Calculated properties

Q: What does rev-vdW-DF2 give for a single tin solute atom on a substitutional site 3.0 Å below the (101̄0) surface of ruthenium (remark: this method missed its lab check on pure metals)?
A: The substitutional energy of Sn at the Ru site (reference states: crystalline α-Sn and Ru) is 1.00 eV and the E_seg (vs. equivalent site 4.6 Å deep, negative when this site is preferred) is 0.16 eV.

Task: estimate the BEEF-vdW on rescaled rev-vdW-DF2 geometries result for Mg in place of one Al atom 2.2 Å below the Al/Rh-terminated RhAl(110) surface (remark: the same calculation in rev-vdW-DF2 missed its lab check on pure metals).
Answer: reaction energy ΔE for host + Mg(s) → Mg-substituted host + Al(s) 0.92 eV and E_seg (vs. equivalent site 4.3 Å deep, negative when this site is preferred) 0.19 eV

Task: estimate the r²SCAN+rVV10 on rescaled rev-vdW-DF2 geometries result for I substituting for one Sc atom at a depth of 2.6 Å in Al/Sc-terminated Al₃Sc(111) (I relaxes off the site) (remark: the same calculation in rev-vdW-DF2 missed its lab check on pure metals; metastable, as a structure with a displaced host atom lies lower).
Answer: I_Sc defect formation energy with chemical potentials fixed by gas-phase HI minus ½ H₂ for I and the elemental solid for Sc 3.79 eV and E_seg (vs. equivalent site 4.9 Å deep, negative when this site is preferred) -2.07 eV

Task: estimate the RPBE on rescaled rev-vdW-DF2 geometries result for a single molybdenum solute atom on a substitutional site 4.1 Å below the (111) surface of copper (remark: the same calculation in rev-vdW-DF2 missed its lab check on pure metals).
Answer: reaction energy ΔE for host + Mo(s) → Mo-substituted host + Cu(s) 1.80 eV

Task: estimate the BEEF-vdW on rescaled rev-vdW-DF2 geometries result for the Si_Nb antisite 1.2 Å below the Si-terminated NbSi₂(101̄2) surface (Si relaxes off the site) (remark: the same calculation in rev-vdW-DF2 missed its lab check on pure metals).
Answer: reaction energy ΔE for host + Si(s) → Si-substituted host + Nb(s) 2.51 eV and E_seg (vs. equivalent site 4.1 Å deep, negative when this site is preferred) -1.59 eV

Q: What does rev-vdW-DF2 give for O in place of one Ni atom 1.7 Å below the Ni/Si-terminated NiSi(111) surface (axes b < a < c, O relaxes off the site) (remark: this method missed its lab check on pure metals; metastable, as the impurity lies lower away from the site)?
A: The substitutional defect formation energy E_f (μ_O from gas-phase H₂O minus H₂, μ_Ni from the ferromagnetic elemental solid) is 0.90 eV.

Q: What does RPBE on rescaled rev-vdW-DF2 geometries give for W-doped stepped Ir(211) (one dopant atom on the Ir site 4.6 Å below the surface) (remark: the same calculation in rev-vdW-DF2 missed its lab check on pure metals)?
A: The reaction energy ΔE for host + W(s) → W-substituted host + Ir(s) is -1.05 eV.

Q: What does BEEF-vdW on rescaled rev-vdW-DF2 geometries give for a single C-for-Ni substitution 3.8 Å under the terminating Si plane of NiSi₂(111) (C relaxes off the site) (remark: the same calculation in rev-vdW-DF2 missed its lab check on pure metals; a whole plane shifted sideways, so it may depend on the slab's size)?
A: The substitution energy with C referenced to gas-phase CH₄ minus 2 H₂ and Ni to ferromagnetic bulk Ni is 5.02 eV.

Task: estimate the rev-vdW-DF2 result for Ge in place of one Ni atom in the top plane of the ferromagnetic Ni(100) surface (remark: this method missed its lab check on pure metals).
Answer: Ge-for-Ni substitutional energy E_subst (reference states: pure solid Ge, pure ferromagnetic solid Ni) -1.67 eV and E_seg (vs. equivalent site 5.2 Å deep, negative when this site is preferred) -0.78 eV

Task: estimate the r²SCAN+rVV10 on rescaled rev-vdW-DF2 geometries result for a single zinc solute atom on a substitutional site 1.9 Å below the (100) surface of palladium (remark: the same calculation in rev-vdW-DF2 missed its lab check on pure metals).
Answer: reaction energy ΔE for host + Zn(s) → Zn-substituted host + Pd(s) -1.64 eV and E_seg (vs. equivalent site 3.9 Å deep, negative when this site is preferred) -0.06 eV

Q: What does BEEF-vdW on rescaled rev-vdW-DF2 geometries give for Mo_Si in MoSi₂(112) (tetragonal phase, Si termination, depth 2.5 Å) (remark: the same calculation in rev-vdW-DF2 missed its lab check on pure metals)?
A: The reaction energy ΔE for host + Mo(s) → Mo-substituted host + Si(s) is 1.91 eV and the E_seg (vs. equivalent site 4.4 Å deep, negative when this site is preferred) is -0.34 eV.

Q: What does r²SCAN+rVV10 on rescaled rev-vdW-DF2 geometries give for F substituting for one Ir atom at a depth of 0.3 Å in Al/Ir-terminated IrAl(110) (F relaxes off the site) (remark: the same calculation in rev-vdW-DF2 missed its lab check on pure metals)?
A: The F_Ir defect formation energy with chemical potentials fixed by gas-phase HF minus ½ H₂ for F and the elemental solid for Ir is 0.00 eV and the E_seg (vs. equivalent site 4.4 Å deep, negative when this site is preferred) is -3.01 eV.

Q: What does RPBE on rescaled rev-vdW-DF2 geometries give for Ir in place of one Ru atom 1.3 Å below the Al-terminated RuAl(100) surface (remark: the same calculation in rev-vdW-DF2 missed its lab check on pure metals)?
A: The reaction energy ΔE for host + Ir(s) → Ir-substituted host + Ru(s) is -0.63 eV.

Task: estimate the r²SCAN+rVV10 on rescaled rev-vdW-DF2 geometries result for a single Sn-for-Mo substitution 4.1 Å under the terminating Si plane of Mo₃Si(110) (remark: the same calculation in rev-vdW-DF2 missed its lab check on pure metals).
Answer: substitutional energy of Sn at the Mo site (reference states: crystalline α-Sn and Mo) 2.95 eV

Task: estimate the rev-vdW-DF2 result for the Si/Ti-terminated (131) surface of C54-structured TiSi₂ containing one C-on-Si point defect at a depth of 2.8 Å (axes a < b < c, C relaxes off the site) (remark: this method missed its lab check on pure metals).
Answer: E_sub (C from CH₄(g) − 2 H₂(g), Si to Si(s)) 3.74 eV and E_seg (vs. equivalent site 4.6 Å deep, negative when this site is preferred) -0.34 eV

Task: estimate the BEEF-vdW on rescaled rev-vdW-DF2 geometries result for Hf in place of one Si atom in the top plane of the Si-terminated MnP-type RhSi(011) surface (axes b < a < c) (remark: the same calculation in rev-vdW-DF2 missed its lab check on pure metals).
Answer: reaction energy ΔE for host + Hf(s) → Hf-substituted host + Si(s) 0.47 eV

Q: What does RPBE on rescaled rev-vdW-DF2 geometries give for a single carbon solute atom on a substitutional site 0.7 Å below the (111) surface of molybdenum (C relaxes off the site) (remark: the same calculation in rev-vdW-DF2 missed its lab check on pure metals; a host atom moved far off its site; metastable, as a structure with a displaced host atom lies lower)?
A: The E_sub (C from CH₄(g) − 2 H₂(g), Mo to Mo(s)) is 2.52 eV and the E_seg (vs. equivalent site 5.2 Å deep, negative when this site is preferred) is -1.60 eV.

Task: estimate the r²SCAN+rVV10 on rescaled rev-vdW-DF2 geometries result for the (112) slab of tetragonal WSi₂ with one O atom substituted at the W site 1.2 Å below its Si-terminated surface (O relaxes off the site) (remark: the same calculation in rev-vdW-DF2 missed its lab check on pure metals; metastable, as the impurity lies lower away from the site).
Answer: O_W defect formation energy with chemical potentials from gas-phase H₂O minus H₂ for O and the elemental solid for W 1.80 eV and E_seg (vs. equivalent site 5.1 Å deep, negative when this site is preferred) -1.59 eV

Task: estimate the r²SCAN+rVV10 on rescaled rev-vdW-DF2 geometries result for a single antimony solute atom on a substitutional site 2.2 Å below the (110) surface of tantalum (remark: the same calculation in rev-vdW-DF2 missed its lab check on pure metals).
Answer: E_subst for Sb replacing Ta, with μ(Sb) = E(SbH₃, gas) − (3/2)E(H₂, gas) and μ(Ta) = E(solid Ta) per atom -1.29 eV and E_seg (vs. equivalent site 4.6 Å deep, negative when this site is preferred) 0.55 eV

Task: estimate the rev-vdW-DF2 result for a single Ti-for-Ir substitution 0.8 Å under the terminating Si plane of IrSi(011) (axes b < a < c) (remark: this method missed its lab check on pure metals).
Answer: reaction energy ΔE for host + Ti(s) → Ti-substituted host + Ir(s) -0.03 eV and E_seg (vs. equivalent site 3.5 Å deep, negative when this site is preferred) 0.13 eV

Task: estimate the r2SCAN meta-GGA result for Ir at an W site in a-Ni₅₅W₄₅ (mean over sites) (remark: not checked against measurements; a learned potential made the glass; only 1 site gave a value).
Answer: substitutional energy with respect to bulk iridium and bulk tungsten -0.31 eV

Q: What does BEEF-vdW on rescaled rev-vdW-DF2 geometries give for a single Cu-for-Si substitution in the terminating Si plane of ZrSi₂(021) (axes c < a < b) (remark: the same calculation in rev-vdW-DF2 missed its lab check on pure metals)?
A: The reaction energy ΔE for host + Cu(s) → Cu-substituted host + Si(s) is 0.91 eV.

Q: What does rev-vdW-DF2 give for Cl in place of one Co atom 0.7 Å below the Si-terminated CoSi2(111) surface (remark: this method missed its lab check on pure metals; the thin clean slab is slightly more stable with its upper planes slid; metastable, as the impurity lies over 1 eV lower away from the site)?
A: The substitution energy with Cl referenced to HCl(g) − ½ H₂(g) and Co to ferromagnetic bulk Co is 2.81 eV and the E_seg (vs. equivalent site 3.8 Å deep, negative when this site is preferred) is -0.88 eV.

Q: What does BEEF-vdW on rescaled rev-vdW-DF2 geometries give for B_Ni in δ-Ni₂Si(100) (Ni-terminated, 4.4 Å below the surface) (axes b < a < c) (remark: the same calculation in rev-vdW-DF2 missed its lab check on pure metals; the clean slab may be magnetic)?
A: The reaction energy for substituting B for Ni, consuming BH₃(g) and releasing 3/2 H₂(g) and ferromagnetic Ni(s) is 1.81 eV.